Within r2SCAN meta-GGA, orthorhombic V<sub>2</sub>CoRh<sub>6</sub> (Fmmm) is found to have a ΔE<sub>f</sub> of -0.29 eV per atom. orthorhombic Sr<sub>4</sub>Ca<sub>3</sub>Sn<sub>3</sub>N<sub>2</sub> (Cmmm) was studied in r2SCAN meta-GGA, where its ΔE<sub>f</sub> equals -0.87 eV per atom. Within r2SCAN meta-GGA, orthorhombic Sc<sub>3</sub>InO (Imma) is found to have a ΔE<sub>f</sub> of -1.55 eV per atom. tetragonal CoRu<sub>4</sub>Al<sub>5</sub> (P4/mmm) was studied in r2SCAN meta-GGA, where its ΔE<sub>f</sub> equals -0.67 eV per atom. Within r2SCAN meta-GGA, tetragonal YAuIn<sub>2</sub> (P4/mmm) is found to have a ΔE<sub>f</sub> of -0.58 eV per atom. Within r2SCAN meta-GGA, orthorhombic Ti<sub>4</sub>RuIr<sub>3</sub> (Fmmm) is found to have a ΔE<sub>f</sub> of -0.88 eV per atom. Within r2SCAN meta-GGA, Sc2Sn5 (Pmmn) is found to have a ΔE<sub>f</sub> of -0.39 eV per atom. monoclinic K<sub>2</sub>HgPdBr<sub>6</sub> (P2<sub>1</sub>/c) was studied in r2SCAN+rVV10, where its ΔE<sub>f</sub> equals -1.07 eV per atom. rhombohedral Sc<sub>8</sub>C<sub>3</sub>O (R-3m) was studied in r2SCAN meta-GGA, where its ΔE<sub>f</sub> equals -1.00 eV per atom. Within r2SCAN+rVV10, monoclinic C<sub>7</sub>H<sub>17</sub>CoF<sub>3</sub>N<sub>5</sub>O<sub>6</sub>S (P2<sub>1</sub>) is found to have a ΔE<sub>f</sub> of -0.68 eV per atom. Within r2SCAN meta-GGA, Pt2TiGa (I4/mmm) is found to have a ΔE<sub>f</sub> of -0.86 eV per atom. Within r2SCAN+U, tetragonal Sr<sub>3</sub>Fe<sub>2</sub>RuO<sub>9</sub> (P4/mmm) is found to have a ΔE<sub>f</sub> of -2.23 eV per atom.